How well do first-principles methods describe LiLa3SiS7 (P63)?

Density. Calculations give 4.19 g/cm³ with DFT-HSE06, 4.21 g/cm³ with r2SCAN+rVV10 and 4.15 g/cm³ with DFT-r2SCAN. Experiment gives 4.218 g/cm³ (hexagonal, calculated from lattice parameters).